Formula; Space group; Case; Theory; Shear modulus of elasticity [GPa]; Young's modulus [GPa]
SnP2O6Cl2; No. 147; -; r2SCAN+rVV10; 14; 32
Ti3Zn2B5; No. 166; -; PBE; 132; 311
KTl2VO4; No. 2; -; r2SCAN+rVV10; 7; 20
TiMo2H6; No. 71; -; r2SCAN; 87; 227
BaCuAs; No. 194; -; r2SCAN+rVV10; 39; 97
cubic AlF3; -; no spin; PBE; 76; 188
CuBr; No. 194; -; r2SCAN; 14; 36
MgBe4O5; Cmc21; -; r2SCAN; 120; 299